r2SCAN+rVV10 gives a surface Al atom (bonded to 4 O and F, and to O of the adsorbate; 1.8 Å below the adsorbate-free surface's top heavy atom) beside intact adsorbed H2O2 on F-terminated amorphous Al2O3 (7.2 F nm⁻²) (coverage 0.90 per nm²) (remark: one small patch, and a learned potential made the glass; the surface is metastable, as it has a lower form; a bond of the surface opens) a length of the shortest aluminum–oxygen bond of 1.82 Å, a longest Al–O bond length of 2.08 Å, a r(Al-F) of 1.83 Å and an Al–O bond length to the adsorbate of 1.95 Å.